With HSE06, we obtain for Sc replacing Ba (ScBa) in BaO4Y2 [No. 63] (1 of 4 replaced) a substitution energy of 1.09 eV. With r²SCAN-L, we obtain for Sn substituting for Rh in PuRh3 [Pm-3m] (1 in 24) a density of states within about 0.4 eV of the Fermi level of 1.181 states/eV per atom, a spin polarisation near the Fermi level of 36.80 %, a net spin moment of the cell of 29.26 μB and a largest spin moment on one atom of 3.983 μB. Calculations on Rh replacing Co (RhCo) in AlCCo2Y [No. 63] (1 of 12 replaced) with r²SCAN yield a substitution energy of -0.88 eV. Calculations on a neutral B-site vacancy (VB) in BPd6Y2 [No. 123] (36-atom simulation cell, with respect to the elemental phases) with SevenNet-l3i5 (machine-learned potential) yield a defect formation energy of -0.29 eV. With HSE06, we obtain for Hf2Zn3 [No. 63] (remark: doubtful: it includes the strain energy of another functional's geometry) an energy of formation of -0.19 eV per atom. Calculations on the AsCdSbSn(11-20) surface [No. 160] (slab thickness = 8.9 Å) with HSE06 yield an electron affinity of 4.27 eV. Calculations on O substituting for B in W2B [I4/mcm] (12.5% O) with HISS yield a density of states within about 0.4 eV of the Fermi level of 0.444 states/eV per atom. With SG4, we obtain for the Ir2Rh(101) surface [No. 123] (slab thickness = 10.5 Å) a work function of 4.80 eV.